Q: What does transition-state theory on rev-vdW-DF2//r²SCAN+rVV10 give for tetrakis(tert-butoxo)hafnium adsorbed on a full inhibitor layer of acetic acid (bound by AcOH + OH* → C2H3O2* + H2O; 3.4 per nm²) on amorphous SiO2 surface bearing 4.1 OH groups per nm² (cell footprint 1.45 nm²) (remark: not checked against measurements; one patch of a glass that a learned potential made; the slab has a lower form; with estimated vibrations)?
A: The log10 of the molecular desorption rate constant in s⁻¹ at 150 °C is 11.5.